Simulation summary

compound  symmetry  system  functional  remark  result
Al7Pt  Fmmm  -  r2SCAN+SOC  -  density of states within about 0.2 eV of the Fermi level 0.302 states/eV per atom
Ca4RbKCs2Sb4  I4mm  -1% strain applied along the [100] axis  DFT-LDA  -  energy relative to the unstrained cell 0.416 meV/atom; uniaxial stress, positive in tension -0.341 GPa
TiMoCAs  P-6m2  -  GGA-PBEsol  -  density of states within about 0.2 eV of the Fermi level 0.400 states/eV per atom; shear modulus (Hill average) 120.1 GPa; Young's modulus (Hill average) 304.4 GPa; elastic constant C11 351.8 GPa; elastic constant C12 117.8 GPa; elastic constant C13 167.7 GPa
Ir3CoNb2  R-3m  -  AM05  -  calculated band gap 0.00 eV
TaMo2  Fd-3m  -  GGA-PBEsol  -  formation energy 0.05 eV per atom
ordered Ge0.4Si0.6  R3m  -  HSE  -  volume 21.1 Å³ per atom
Pt2Ti2GeSi  R3m  -1.5% strain applied along the [0001] axis  HSE  -  calculated band gap 1.60 eV
ordered ScTe0.5S0.5  R3m  +2% equibiaxial strain in (11-20), other strain components zero  BEEF-vdW  -  calculated band gap 0.00 eV
1T-titanium(IV) sulfide  -  -  DFT-LDA  -  density of states within about 0.2 eV of the Fermi level 0.236 states/eV per atom; mean Fermi velocity 3.847 10⁵ m/s
SrRbSbCl6  P312  constrained to the RbCaSbCl6 lattice  r2SCAN+rVV10  -  calculated band gap 3.71 eV
Pb3SnS2Se2  Cmmm  -  PET-MAD-S 1.6 (machine-learned potential)  -  lowest optical phonon at the zone centre (negative if imaginary) -99.83 cm⁻¹
VTiI6  P-31m  -  r2SCAN+D3(BJ)  not the ground state; without LO-TO splitting  highest zone-center phonon 229 cm⁻¹
dihafnium sulfide  P63/mmc  -  HSEsol  -  calculated band gap 0.00 eV
Al2CoMo  P4/mmm  -  MS2  not the ground state; doubtful  density of states within about 0.2 eV of the Fermi level 0.784 states/eV per atom; mean Fermi velocity 2.979 10⁵ m/s
Pt2NaS3  R-3m  -  r2SCAN0  -  calculated smallest direct gap 2.803 eV
ordered Hf0.5Ti0.5Se2  P2/m  -  r2SCAN+D3(BJ)+SOC  -  volume 23.5 Å³ per atom
HgSrBaSb2  Cmc21  -  GGA-PBEsol  -  formation energy -0.88 eV per atom
CoTa2  I4/mcm  +2% equibiaxial strain in (110), other strain components zero  EAM (force field)  -  lowest optical phonon at the zone centre (negative if imaginary) 66.12 cm⁻¹
ZnAu2GeS3Te  Cm  -  SevenNet-0 (machine-learned potential)  doubtful: it relaxed to a cell whose proportions differ from the given one's by over 8%; without LO-TO splitting  highest zone-center phonon 306 cm⁻¹
Ta2Nb  P4/nmm  -  GAM  -  bulk modulus 189 GPa
Mo2TiSiC4  P3m1  -  SevenNet-l3i5 (machine-learned potential)  doubtful: it relaxed to a cell whose proportions differ from the given one's by over 8%  formation energy 0.12 eV per atom
Ga2Cu2ScMg  P-3m1  -  GGA-PBEsol  -  formation energy -0.38 eV per atom
IBr  P21/c  at 3 GPa  HSE06+D3(BJ)  -  volume 30.6 Å³ per atom
Au2KRbSeS  Amm2  +1% equibiaxial strain in (001), other strain components zero  r²SCAN  -  mean distance to the nearest neighbour 2.695 Å; shortest distance from S to its first shell of neighbours 2.319 Å; longest distance from S to its first shell of neighbours 2.319 Å
CdB2TiO6  R-3  -  HSE  -  elastic Debye temperature 592.5 K
Mn2FeIn  P4/mmm  -  WC  -  density of states within about 0.2 eV of the Fermi level 1.037 states/eV per atom; mean Fermi velocity 2.286 10⁵ m/s; spin polarisation near the Fermi level 18.60 %; largest spin moment on one atom 2.649 μB
In4Al2NP5  Pm  -  r2SCAN+SOC  doubtful: it includes the strain energy of another functional's geometry  formation energy -0.38 eV per atom
Hf2Ge  I4/mcm  -1% biaxial strain in the (001) plane  PET-OMat-S (machine-learned potential)  -  lowest optical phonon at the zone centre (negative if imaginary) 90.77 cm⁻¹
Zn3AuSc4  P4/mmm  -  DFT-LDA  -  density of states within about 0.2 eV of the Fermi level 0.774 states/eV per atom
AgCuCdSiTe4  I-4  -  r²SCAN  -  electron effective mass 0.08 electron masses
VNb5C6  P-3m1  -  HSEsol  -  density of states within about 0.4 eV of the Fermi level 0.320 states/eV per atom
SnTl2Te  I-42d  -  GAM  -  volume 45.4 Å³ per atom